Calculated properties

crystal	symmetry	theory	remark	formation energy [eV per atom]
trigonal SnTi2O6	P-31m	SevenNet-0 (machine-learned potential)	-	-2.58
monoclinic ZnBe2Se3	Cc	PET-OMAD-S (machine-learned potential)	-	-0.76
tetragonal TiZrN2	I41/amd	hybrid DFT (HSE06)	doubtful: it includes the strain energy of another functional's geometry	-1.77
monoclinic Ga4InAsSb4	Cm	DFT-PBEsol	-	-0.13